RPBE run on Ge (germanium), B-P pair (BGe–PGe), at the measured lattice, charge 0, C3v symmetry, local vibrational mode: the highest of 4, 2-fold degenerate finished: harmonic wavenumber (64-site cell, one k-point) = 539 cm-1
PBEsol at r2SCAN's lattice run on HfO2 (hafnium oxide) (Pca21), Sr-H pair (Sr_Hf–H_i), charge -3, C1 symmetry, local vibrational mode: the 3rd highest of 3 finished: harmonic wavenumber = 1083 cm-1
r2SCAN run on GaAs (gallium arsenide), B-Te pair (BGa–TeAs), charge +1, C3v symmetry, local vibrational mode: the highest of 2, 2-fold degenerate finished: harmonic wavenumber = 521 cm-1, harmonic wavenumber (64-site cell, one k-point) = 537 cm-1, harmonic wavenumber (¹⁰B in place of ¹¹B at the defect's B) = 545 cm-1
rev-vdW-DF2 run on amorphous SiO2 surface model (OH coverage = 4.1 nm⁻²), band of the C-C stretch of CH bonded to two C and Ru (mixed with the bend of CH bonded to two C and Ru; 3 modes per cell) at the reacting site before the step O-H* + O-Ru(EtCp)* → (O)2Ru* + EtCpH (earlier: Ru(EtCp)(dmpd) binds at O-H and loses dmpd as Hdmpd; dmpd = 2,4-dimethylpentadienyl), supercell cross-section 1.5 nm² (remark: such values missed their lab check in r2SCAN+rVV10; one small patch, and a learned potential made the glass) finished: harmonic wavenumber (intensity-weighted mean) = 1362 cm-1